First-principles data

DFT-LDA predicts that Na2TaNbO6 [Amm2] has a hole mass (harmonic mean over directions) of 4.180 m_e.
PBE+D3(BJ) gives Ge3Si3N8 [Pm] a hole mass (harmonic mean over directions) of 1.273 m_e.
DFT (PBEsol) gives cadmium fluoride [P42/mnm] (under biaxial strain of +1.2% in the (001) plane) (remark: doubtful) a hole mass (harmonic mean over directions) of 2.360 m_e.
mBJ predicts that Hg2Zn3S4Se [Imm2] (+1.5% shear, axes [100] and [010]) has a hole mass (harmonic mean over directions) of 0.521 m_e.
DFT (PBE) predicts that LaNaOS [P4/nmm] (remark: doubtful) has a hole mass (harmonic mean over directions) of 0.804 m_e.
LDA+U predicts that a sheet of AuCuO4F2 (remark: doubtful) has a hole mass (harmonic mean over directions) of 2.765 m_e.
DFT (PBEsol) gives TiSiC2 [P63mc] (-4.5% axial strain in the [1-100] direction) a hole mass (harmonic mean over directions) of 0.443 m_e.
r2SCAN+rVV10 predicts that ZrSnS3Se [P3m1] (under biaxial strain of -0.75% in the (0001) plane) has a hole mass (harmonic mean over directions) of 0.331 m_e.
DFT (PBEsol) gives H2CdGeO4 [Pm] (+1% biaxial strain in the (001) plane) a hole mass (harmonic mean over directions) of 1.511 m_e.
PBE+D3(BJ) gives In3GaSe4 [P3m1] a hole mass (harmonic mean over directions) of 0.122 m_e, a shear modulus (Hill average) of 14.93 GPa, a Young's modulus (Hill average) of 37.90 GPa, an elastic constant C11 of 67.41 GPa and an elastic constant C12 of 21.12 GPa.
DFT (PBEsol) gives BaSrHf2O6 [Fm-3m] (with the lattice vectors of BaSrTi2O6) a hole mass (harmonic mean over directions) of 0.549 m_e.
revTPSS gives 15R-silicon carbide [R3m] (under biaxial strain of -1.2% in the (0001) plane) a hole mass (harmonic mean over directions) of 0.718 m_e, an energy relative to the unstrained cell of 5.942 meV/atom and a mean in-plane stress, positive in tension of -7.579 GPa. In experiments on unstrained SiC (4H, P63mc), the hole mass is 1 m_e (300 K).
DFT-LDA predicts that CaHf2O5 [Cmcm] (remark: doubtful) has a hole mass (harmonic mean over directions) of 1.473 m_e.
optB88-vdW gives weberite-type Y3TaO7 [C2221] (-2% axial strain in the [010] direction) a hole mass (harmonic mean over directions) of 1.954 m_e.
DFT (PBEsol) predicts that CdZnHf4O10 [Amm2] (remark: doubtful) has a hole mass (harmonic mean over directions) of 2.368 m_e.
r2SCAN meta-GGA predicts that K4AgAuBi2 [C2/m] (under biaxial strain of +0.5% in the (100) plane) has a hole mass (harmonic mean over directions) of 1.247 m_e, an energy relative to the unstrained cell of 0.138 meV/atom and a mean in-plane stress, positive in tension of 0.123 GPa.